Crystal & Method & net atomic charge of W in the product from Hirshfeld population analysis [e] \\
\hline
gas-phase addition pathway from WOF4 + HBr to W(OH)BrF4 & ωB97X-D3(BJ) & 0.87 \\